First-principles data

Calculations on Hf₆NiPd (space group Pm3̄) with DFT-r2SCAN yield a heat of formation of -0.12 eV/atom.
With DFT-r2SCAN, we obtain for PdHf₁₅O₃₂ (space group P1) an average volume per atom of 11.5 A^3/atom.
Calculations on Ni3Sn-type LaAl₃ with DFT-r2SCAN yield a density of 4.07 g cm⁻³, a signed distance to the hull of all other phases (positive above) of -29 meV/atom, a cohesive energy per atom of 4.16 eV/atom and a N(E_F) of 0.34 per eV per atom. Measurements on it find a density of 4.12 g/cm³ (X-ray density).
With r²SCAN+U, we obtain for Ir₂Mo₃O₁₂ (space group R3̄c) a calculated bandgap of 1.64 eV.
Calculations on the (213̄0) surface plane of YRh₅ (space group P6/mmm) with DFT-r2SCAN yield a surface formation energy of 2.04 J/m^2.
With DFT-PBEsol, we obtain for Sc₃Hf₁₁C₁₃ (space group R3̄m) a density of 10.90 g cm⁻³, a signed distance to the hull of all other phases (positive above) of 38 meV/atom and a N(E_F) of 0.29 per eV per atom.
With DFT-r2SCAN, we obtain for HfGa (space group Pnma) a density of 11.17 g cm⁻³, a cohesive energy per atom of 5.20 eV/atom and a N(E_F) of 0.441 per eV per atom.
Calculations on KLiBaCaH₆ (space group F4̄3m) with DFT-r2SCAN yield a modulus of elasticity in shear of 22 GPa and a Young's modulus of elasticity of 53 GPa.
Calculations on ordered CdTe₀.₅Se₀.₅ (space group P4̄m2) with r²SCAN+rVV10 yield a modulus of elasticity in shear of 14 GPa and a Young's modulus of elasticity of 38 GPa.
With RPBE, we obtain for La₆SnTe₇ (space group P1̄) an E_ads(H) from RPBE of 0.33 eV.
Calculations on Cs3B3Te2Se4 (space group C2/c) with r²SCAN+rVV10 yield an average volume per atom of 30.7 A^3/atom.
Calculations on YAgSe (space group Pnma) with r²SCAN+rVV10 yield a heat of formation of -1.13 eV/atom.
With DFT-r2SCAN, we obtain for MgTi₄N₅ (space group I4/m) a density of 5.00 g cm⁻³, a signed distance to the hull of all other phases (positive above) of -2 meV/atom, a cohesive energy per atom of 6.25 eV/atom and a N(E_F) of 0.26 per eV per atom.
With DFT-r2SCAN, we obtain for Hf₂TiO₆ (space group P2₁/c) a heat of formation of -3.62 eV/atom.
Calculations on Ga2CrS4 (space group I-4) with DFT-HSE06 yield a calculated bandgap of 2.40 eV.
With r²SCAN+rVV10, without spin-orbit coupling, averaged at 300 K, over all directions, we obtain for LiBaTeF (space group P4/nmm) a direction-averaged hole mass of 0.87 m_e.
With DFT-r2SCAN, we obtain for LaCeN₂ (space group R3̄m) a bulk elastic modulus of 120 GPa.
Calculations on NaPO3 (space group P-1) with DFT-HSE06 yield a calculated E_g (direct) of 7.33 eV.
With DFT-r2SCAN, we obtain for Hf₂GaC (space group Cmcm) a density of 11.60 g cm⁻³, a cohesive energy per atom of 6.58 eV/atom and a N(E_F) of 0.277 per eV per atom.
With DFT-r2SCAN, we obtain for NiTl3 (space group P42/mnm) a magnetic moment of 0.00 μB per atom.
Calculations on the (101) surface plane of LuCuS₂ (space group Pnma) with DFT-r2SCAN yield a VBM depth below vacuum of 5.03 eV.
Calculations on AgCuMgSiTe4 (space group I-4) with r²SCAN+rVV10 yield an average volume per atom of 29.0 A^3/atom.
Calculations on an interstitial C atom (Cᵢ) in Hf₃TaPd₅ (space group P4/nmm) with DFT-r2SCAN yield an interstitial carbon binding energy of 0.74 eV, a partial atomic volume of a single added C atom of 7.0 Å3 and a net cell magnetic moment change ΔM for one added C atom of 0.00 Bohr magnetons.
With r²SCAN+rVV10, we obtain for the (010) surface plane of K₂AlAsS (space group Pbam) a semilocal IP of 2.90 eV and a semilocal EA of 0.62 eV.